Simulation summary

[DFT (r2SCAN)] V₄Nb (#166), under an applied pressure of 12 GPa: a = 4.214 Å, c-axis length = 13.10 Å, theoretical density = 7.334 g/cm3, average nearest-neighbor distance = 2.541 Å, average distance from the Nb site to its 8 nearest neighbors = 2.614 Å
[DFT (r2SCAN)] InGaAlN₃ (#156): electron effective mass = 0.16 m_0